Simulation summary

Formula  Case  Method  Remark  Quadrupole coupling eQVzz/h of ⁴³Ca [MHz]  Field-gradient asymmetry η
sapphire (Al₂O₃)  Ca–F defect pair (Ca_Al–F_O), charge +1, spin 1/2, about C1 symmetry, nucleus: Ca with 5 O at 2.07 to 2.30 Å and 1 F at 2.10 Å, part of the defect, 4.06 Å from the atom with the most spin  HSE06 hybrid DFT  the sign means little, as η is near 1  3.47  0.98